{"compound": "TiNiSi-type SnPtLa", "system": "(001)-oriented surface, outermost layer La, subsurface PtSn", "method": "r²SCAN", "direction-averaged surface stress (tensile positive) [N/m]": 2.3}
{"compound": "Hf5Al3N", "space_group": "P63/mcm", "system": "(10-11) surface, ending in half a plane of HfAl over HfAl and Hf", "method": "r²SCAN", "direction-averaged surface stress (tensile positive) [N/m]": 1.4}
{"compound": "FeCo6Al5", "space_group": "Cmmm", "system": "(021) surface, ending in half a plane of Al over Co, Al, Co, Al, Co and Fe", "method": "r²SCAN", "direction-averaged surface stress (tensile positive) [N/m]": 1.8}
{"compound": "tetragonal Ta₅Sb₄", "space_group": "I4/m, No. 87", "system": "(310)-oriented surface, outermost layer Sb (out of TaSb), subsurface Ta, Sb, Ta (out of TaSb) and Ta", "method": "r²SCAN", "direction-averaged surface stress (tensile positive) [N/m]": 0.4}
{"compound": "LaSbOSe2", "space_group": "P4/nmm", "system": "(001) surface, ending in Se over Sb", "method": "r²SCAN+rVV10", "direction-averaged surface stress (tensile positive) [N/m]": 0.3}
{"compound": "Ca3Al2P4", "space_group": "C2/c", "system": "(10-1) surface, ending in Al over CaP", "method": "r²SCAN", "direction-averaged surface stress (tensile positive) [N/m]": 0.2}
{"compound": "orthorhombic Ga₂PdTm", "space_group": "Cmcm, No. 63", "system": "(110)-oriented surface, outermost layer Tm, subsurface Pd", "method": "r²SCAN", "direction-averaged surface stress (tensile positive) [N/m]": 1.1}
{"compound": "hexagonal GaFe₃Ge₂", "space_group": "P6/mmm, No. 191", "system": "(0001)-oriented surface, outermost layer a half layer of Ge, subsurface Fe₃Ga", "method": "r²SCAN", "direction-averaged surface stress (tensile positive) [N/m]": 1.1}
{"compound": "orthorhombic GeTaS₃", "space_group": "Pnma, No. 62", "system": "(100)-oriented surface, outermost layer Ge, subsurface S", "method": "r²SCAN+rVV10", "direction-averaged surface stress (tensile positive) [N/m]": 0.1}
{"compound": "monoclinic ReOF₄", "space_group": "C2/c, No. 15", "system": "(100)-oriented surface, outermost layer 2 F, subsurface OF", "method": "r²SCAN+rVV10", "direction-averaged surface stress (tensile positive) [N/m]": 0.1}
{"compound": "AuSb2F12", "space_group": "P-1", "system": "(001) surface, ending in F over F and SbF", "method": "r²SCAN+rVV10", "direction-averaged surface stress (tensile positive) [N/m]": 0.0}
{"compound": "tetragonal In₄GeSb₂Te", "space_group": "I4̄2m, No. 121", "system": "(001)-oriented surface, outermost layer a half layer of Sb, subsurface 2 In", "method": "r²SCAN+rVV10", "direction-averaged surface stress (tensile positive) [N/m]": 0.9}
{"compound": "tetragonal Pd₂Fe", "space_group": "I4/mmm, No. 139", "system": "(103)-oriented surface, outermost layer Pd2Fe, subsurface Pd2Fe", "method": "r²SCAN", "direction-averaged surface stress (tensile positive) [N/m]": 1.7}
{"compound": "orthorhombic Au₃CaBa", "space_group": "Cmcm, No. 63", "system": "(010)-oriented surface, outermost layer Ca, subsurface Au", "method": "r²SCAN", "direction-averaged surface stress (tensile positive) [N/m]": 0.7}
{"compound": "Nb3Al2C", "space_group": "P4132", "system": "(100) surface, ending in half a plane of NbC over Al", "method": "r²SCAN", "direction-averaged surface stress (tensile positive) [N/m]": 1.7}
{"compound": "orthorhombic Sn₂Y", "space_group": "Cmcm, No. 63", "system": "(001)-oriented surface, outermost layer a half layer of Sn2Y, subsurface Sn2Y", "method": "r²SCAN", "direction-averaged surface stress (tensile positive) [N/m]": 1.2}
{"compound": "tetragonal Rh₂SrP₂", "space_group": "I4/mmm, No. 139", "system": "(101)-oriented surface, outermost layer P, subsurface Rh", "method": "r²SCAN", "direction-averaged surface stress (tensile positive) [N/m]": 0.7}
{"compound": "CaScS2F", "space_group": "P4/nmm", "system": "(111) surface, ending in Ca over S", "method": "r²SCAN", "direction-averaged surface stress (tensile positive) [N/m]": 0.9}
{"compound": "trigonal Hg₇K₂", "space_group": "P3̄m1, No. 164", "system": "(101̄1)-oriented surface, outermost layer a half layer of K, subsurface Hg", "method": "r²SCAN", "direction-averaged surface stress (tensile positive) [N/m]": 0.2}
{"compound": "Sc7Ga3N2", "space_group": "Cmmm", "system": "(100) surface, ending in Sc7Ga3N2 over Sc7Ga3N2", "method": "r²SCAN", "direction-averaged surface stress (tensile positive) [N/m]": 2.0}
{"compound": "GdAl2Si2", "space_group": "P-3m1", "system": "(10-11) surface, ending in Al over Si", "method": "r²SCAN", "direction-averaged surface stress (tensile positive) [N/m]": 0.1}
{"compound": "pyrite-type GeN2", "space_group": "Pa-3", "system": "(110) surface, ending in N over Ge2N2", "method": "r²SCAN", "direction-averaged surface stress (tensile positive) [N/m]": -3.1}
{"compound": "rhombohedral Rh₄Sc₃Ca", "space_group": "R3̄m, No. 166", "system": "(011̄2)-oriented surface, outermost layer a half layer of Sc, subsurface 2 Rh", "method": "r²SCAN", "direction-averaged surface stress (tensile positive) [N/m]": 0.5}
{"compound": "orthorhombic Ag₄Ca₃Ge₄", "space_group": "Immm, No. 71", "system": "(100)-oriented surface, outermost layer Ag4Ca3Ge4, subsurface Ag4Ca3Ge4", "method": "r²SCAN", "direction-averaged surface stress (tensile positive) [N/m]": 0.4}